Simulation summary

Compound  Symmetry  Case  Functional  Remark  Result
WTiMo2Te8  P3m1  -  rev-vdW-DF2  -  near-Fermi-level density of states (DOS, window half-width ≈ 0.4 eV) 0.304 states/eV per atom
Hf5Co4Ni  P4/mmm  Sc substituting for Hf (site 3 of 3), 20% Sc  LDA  doubtful  near-Fermi-level density of states (DOS, window half-width ≈ 0.4 eV) 0.919 states/eV per atom; net magnetic moment of the simulation cell (spin only) 0.000 μB; maximum local spin moment 0.000 μB
face-centered cubic palladium  -  -  r²SCAN+rVV10  doubtful  near-Fermi-level density of states (DOS, window half-width ≈ 0.4 eV) 1.520 states/eV per atom
BaSrNb2O6  I4/mmm  In substituting for Nb, 1 in 6  r2SCAN  -  near-Fermi-level density of states (DOS, window half-width ≈ 0.4 eV) 0.192 states/eV per atom
osbornite (titanium nitride)  -  substitutional arsenic impurity at the nitrogen site (As$_{N}$), 1 in 16  PBE  -  near-Fermi-level density of states (DOS, window half-width ≈ 0.4 eV) 0.421 states/eV per atom
RuRhO4  P21/c  -  optB88-vdW  -  near-Fermi-level density of states (DOS, window half-width ≈ 0.4 eV) 0.549 states/eV per atom
ordered Hf$_{0.6}$Zr$_{0.4}$N  C2/m  -  PBEsol  -  near-Fermi-level density of states (DOS, window half-width ≈ 0.4 eV) 0.303 states/eV per atom
Ni8GeSi3  Pm  neutral Si vacancy (site 3 of 3), 24-atom cell  PBE  doubtful: the average over energy may be far from the value at the Fermi level itself, and can even change the other way  near-Fermi-level density of states (DOS, window half-width ≈ 0.4 eV) 0.503 states/eV per atom
PdNb$_2$S$_6$  -  two-dimensional crystal  LDA  -  near-Fermi-level density of states (DOS, window half-width ≈ 0.4 eV) 0.167 states/eV per atom
6R-TaS2  R3m  -  r²SCAN+rVV10  -  near-Fermi-level density of states (DOS, window half-width ≈ 0.4 eV) 0.496 states/eV per atom
TiNbAlC  P-3m1  substitutional zirconium impurity at the niobium site (Zr$_{Nb}$), 25% Zr  PBEsol  -  near-Fermi-level density of states (DOS, window half-width ≈ 0.4 eV) 0.351 states/eV per atom
NaZnSb (sodium zinc antimonide)  P4/nmm  substitutional gold impurity at the zinc site (Au$_{Zn}$), 1 in 8  r2SCAN  -  near-Fermi-level density of states (DOS, window half-width ≈ 0.4 eV) 0.162 states/eV per atom
AlIn2GaN2As2  P2  -  PBE+D3(BJ)  doubtful  near-Fermi-level density of states (DOS, window half-width ≈ 0.4 eV) 0.151 states/eV per atom
Sn  P63/mmc  P substituting for Sn (site 1 of 2), 12.5% P  LDA  doubtful  near-Fermi-level density of states (DOS, window half-width ≈ 0.4 eV) 0.212 states/eV per atom
ordered Sn$_{0.125}$Ge$_{0.625}$Si$_{0.25}$  R3m  neutral germanium vacancy defect (Vac$_{Ge}$) (site 4 of 5), 32-atom cell  PBE  -  near-Fermi-level density of states (DOS, window half-width ≈ 0.4 eV) 0.192 states/eV per atom
HfTiV$_2$O$_8$  Pm  substitutional chlorine impurity at the oxygen site (Cl$_{O}$) (site 6 of 8), 6.25% Cl  PBEsol  -  near-Fermi-level density of states (DOS, window half-width ≈ 0.4 eV) 0.275 states/eV per atom; spin polarization P close to the Fermi level 93.67 %; net magnetic moment of the simulation cell (spin only) 4.998 μB; maximum local spin moment 1.540 μB
In2GaAs2Sb  P3m1  neutral As vacancy (next to 1 Ga and 3 In), 24-atom cell  PBEsol  -  near-Fermi-level density of states (DOS, window half-width ≈ 0.4 eV) 0.193 states/eV per atom
MnCo$_4$Ni$_3$  P-4m2  substitutional iron impurity at the cobalt site (Fe$_{Co}$) (site 3 of 3), 25% Fe  vdW-DF-C09  -  near-Fermi-level density of states (DOS, window half-width ≈ 0.4 eV) 1.281 states/eV per atom; spin polarization P close to the Fermi level -9.72 %; net magnetic moment of the simulation cell (spin only) 11.01 μB; maximum local spin moment 2.578 μB
Nb$_2$W$_2$Mo  I4/mmm  substitutional hafnium impurity at the niobium site (Hf$_{Nb}$), 25% Hf  PBEsol  -  near-Fermi-level density of states (DOS, window half-width ≈ 0.4 eV) 0.626 states/eV per atom
ordered Ta$_{0.25}$Nb$_{0.75}$P  Pm  neutral tantalum vacancy defect (Vac$_{Ta}$), 32-atom cell  PBE  -  near-Fermi-level density of states (DOS, window half-width ≈ 0.4 eV) 0.607 states/eV per atom
Zr$_3$CN  R-3  neutral carbon on the nitrogen site (C$_{N}$), 30-atom cell  PBE  -  near-Fermi-level density of states (DOS, window half-width ≈ 0.4 eV) 0.620 states/eV per atom
ordered W$_{0.5}$Mo$_{0.5}$Al$_5$  P312  neutral tungsten on the aluminum site (W$_{Al}$) (site 4 of 5), 36-atom cell  PBE  -  near-Fermi-level density of states (DOS, window half-width ≈ 0.4 eV) 0.288 states/eV per atom
W$_2$MoReS$_8$  Pmm2  -  revPBE  -  near-Fermi-level density of states (DOS, window half-width ≈ 0.4 eV) 0.230 states/eV per atom
covellite CuS  P63/mmc  -  RPBE  -  near-Fermi-level density of states (DOS, window half-width ≈ 0.4 eV) 0.300 states/eV per atom